{"compound": "CH3C(O)CHCCHCH(ads) on Ir(111)", "method": "rev-vdW-DF2", "closest C(ads)–Ir(surf) contact [Å]": 2.00, "closest O(ads)–Ir(surf) contact [Å]": 2.10, "max. C-C bond length (adsorbate) [Å]": 1.50, "intramolecular C–O bond length of the adsorbed species [Å]": 1.26}